Nb5Si3 (space group I4/mcm), dilute Yb solute by r²SCAN -> E_sol(Yb) -0.04 eV, solution enthalpy ΔH_sol of Yb at the solid solubility limit 0.84 eV, lattice volume change per dissolved ytterbium atom 7.0 Å3